Computed values

| compound | space group | system | method | remark | result |
|---|---|---|---|---|---|
| Al8SbAs7 | F-43m | interstitial Mn, an ordered alloy | r2SCAN with HSE06 band edges | a lower state may be missing; less sure for a partly filled d or f shell | double donor level (2+/+) above Ev 1.12 eV; double donor level (2+/+) below Ec 0.53 eV; donor level (+/0) above Ev 1.61 eV; donor ionization energy (+/0) 0.04 eV |
| InP (indium monophosphide) | - | complex of a P-on-In antisite defect and a P-on-In antisite defect, charge -1, spin 1/2, about C1 symmetry, nucleus: In with 4 P at 2.56 to 2.57 Å, 4.45 Å from the atom with the most spin | DD-PBE0 on HSE06 geometries | this charge is never the stable one | integrated spin magnetization in the atom's Voronoi volume 0.031 electrons |
| the reaction SiCl2CH3* → CH3* + SiCl2* on Si-terminated HfSi(210) (axes b < c < a) | - | - | harmonic transition-state theory on rev-vdW-DF2 | this method missed its lab check on barriers | log10 kf(200 °C) in s⁻¹ -0.8; log10 kf(300 °C) in s⁻¹ 1.6; log10 kf(400 °C) in s⁻¹ 3.3; log10 of the reverse rate constant in s⁻¹ at 300 °C, per site at unit coverages 8.8 |
| decomposition of (CH3)2NNH2* into CH3N(CH2)NH2* and H* over Ru(0001) with MeCp preadsorbed at 1.9 × 10¹⁴ cm⁻² | - | 1.59 nm² of surface per periodic cell | RPBE//rev-vdW-DF2 | the clean surface's cell may differ in width | transition-state destabilization relative to the clean surface, both energies referenced to the gas (positive = less stable) 0.76 eV |
| HfZrO4 (hafnium zirconate) | Pc | complex of F substituting for O and La substituting for Hf, ordered alloy, ground-state structure in each charge state | DD-r2SCAN | not checked against measurements | minimum eigenvalue of the elastic dipole tensor P(q = -2), electron chemical potential at the VBM (positive for a defect that expands the host) 16.5 eV; middle principal elastic dipole moment at charge -2, Fermi level at VBM (sign convention: positive expands the crystal) 24.9 eV; largest principal value of the elastic dipole tensor in charge state -2 with the Fermi level at the VBM (positive for lattice expansion) 36.8 eV |
| monoclinic HfO2 | P21/c | In on Hf's site next to N on O's site, charge -1, spin 1/2, on the O site with 3 Hf at a mean 2.08 Å, about C1 symmetry, nucleus: In with 1 N at 2.11 Å and 5 O at 2.11 to 2.26 Å, part of the defect, 2.11 Å from the atom with the most spin | r2SCAN on HSE06 geometries | this charge is never the stable one; the isotropic part lacks core polarization | A_iso(¹¹⁵In) -230 MHz; ¹¹⁵In dipolar hyperfine coupling T (A∥ = A_iso + 2T) 4.17 MHz |
| the gas-phase abstraction Cu(hfac)(cod) + OH → Cu(cyclo[CH2CH2CHCHCH2CHCHCH])(hfac) + H2O | - | cod: 1,5-cyclooctadiene, hfac: hexafluoroacetylacetonate | PBE0-D3(BJ)//ωB97X-D3(BJ) | the same calculation in ωB97M-V missed its lab check on transition metals' reaction enthalpies | ΔH of reaction at 298 K -133.7 kJ/mol |
| perovskite CaTiO3 with 1 Bi and 1 Li both substituting for Ca per 8 formula units | - | lowest in energy of the configurations tested, no applied stress, space group Pm, referred to pseudocubic axes a ≤ b ≤ c | PBEsol on r2SCAN+rVV10 geometries | this method missed its lab check | electronic dielectric constant along a 6.38; bb component of the electronic dielectric tensor 6.33; optical dielectric constant along the c axis 6.11 |
| gaseous BCl2(OSiMe3) | - | name: dichloro(trimethylsiloxy)borane | binary-encounter-Bethe (BEB) theory on G0W0 levels//ωB97X-D3(BJ) | not checked against measurements | total electron ionization cross section at 12 eV 0.217 Å²; total electron ionization cross section at 15 eV 2.27 Å²; total electron ionization cross section at 20 eV 7.56 Å²; total electron ionization cross section at 30 eV 15.0 Å²; total electron ionization cross section at 50 eV 21.1 Å²; total electron ionization cross section at 70 eV 22.2 Å² |
| Sn_6 cluster on β-Si3N4(10-10) with 4.5 NH2 and 4.5 NH groups per nm² | - | most stable structure located, not reacted with the substrate | HSE06+D3(BJ)//r2SCAN+rVV10 | the same calculation in r2SCAN+rVV10 missed its lab check | E_bind per atom, free-atom reference (positive = stable) 2.91 eV; fragmentation energy, N → 4 + 2 atoms, both fragments adsorbed 2.30 eV |
| Si (elemental silicon) | Fd-3m | interstitial Zr at the perfect 60° dislocation, Burgers vector 1/2⟨110⟩, line along ⟨110⟩, glide plane (111), core structure: glide set, with a 5/7 ring and its core atoms paired along the line, one defect per 15.4 Å of line | HSE06 on r2SCAN geometries | the same calculation in r2SCAN missed its lab check | binding energy to the dislocation in charge state +1 (positive = attractive) 1.42 eV; binding energy to the dislocation in charge state 0 (positive = attractive) 1.78 eV |
| amorphous Ga-Zn-O with Ga:Zn = 1:5 | - | Zn atom (with a share of the trapped electrons; neighbours O at 2.00, 2.05 and 2.12 Å; nearest metal Zn at 2.61 Å; 1.41 Å from the defect) at an O vacancy (charge 0; the missing O was bonded to 1 Ga and 3 Zn; nearest metals Zn at 1.4 Å, Zn at 1.8 Å, Zn at 1.9 Å, Ga at 3.0 Å and Zn at 3.4 Å) | HSE06 ΔSCF on r2SCAN geometries | not checked against measurements; a learned potential made the glass; includes a lasting rearrangement of the glass | core-electron binding energy shift ΔCEBE of Zn 2p from the Zn mean in the defect-free film -0.28 eV |
| GeTe (germanium(II) telluride) | R3m | polar rhombohedral, tensile loading along [10-1-1] with the other five stress components relaxed | RPBE | - | true tensile stress σ at ε = 10% 0.81 GPa |
| initially bare In0.5Ga0.5As(110), after adsorbing 16.5 Cl per nm² | - | removal of one surface atom as In(g), 1.46 nm² cell | r2SCAN+rVV10 | not checked against measurements; a rebuilt layer, which a real surface needn't reach; an upper bound; the alloy is an ordered stand-in | removal energy of the most easily removed site found, with surface species providing any ligands 4.52 eV |
| SiH2I on the Si-terminated (112) surface of tetragonal WSi2 bearing 4.0 N(CH3)2 species per nm² | - | 1.24 nm² of surface per periodic cell | rev-vdW-DF2 | this method missed its lab check on clean surfaces | reaction energy to form it from the gases SiH4, HI and H2 -1.22 eV |
| bare tetragonal SrTiO3(001), TiO2-ended | - | ordered monolayer of the phosphonic acid C8H19O3P (R-PO(OH)2 → RPO3H* + H*, R = octyl, H* on a surface anion), 3.3 molecules per nm², 1 per cell | rev-vdW-DF2 | this kind of calculation missed its lab check; such changes were mostly too negative | surface-dipole contribution to the work function change on coating (vacuum-level step, no band bending) -0.92 eV |